Computed values

compound  space group  functional  remark  K/μ  longitudinal sound velocity [km/s]  S-wave velocity V_S [km/s]  mean sound velocity v_m [km/s]  θ_D [K]  minimum lattice thermal conductivity κ_min [W/mK]
Ni12AlSi3  P4/mmm, #123  DFT (r2SCAN)  metallic, and in good metals electrons carry most of the heat  1.96  6.94  3.82  4.26  578  1.7
Rh4Ir5Pt  C2/m, #12  DFT (r2SCAN)  metallic, and in good metals electrons carry most of the heat  1.73  5.61  3.20  3.56  439  1.1
Mg4NiPtIn2  P-6m2, #187  DFT (r2SCAN)  metallic, and in good metals electrons carry most of the heat  2.38  4.44  2.30  2.58  288  0.71
Mo2(PO4)3  P1, #1  r2SCAN+U  -  1.42  5.51  3.32  3.67  455  1.2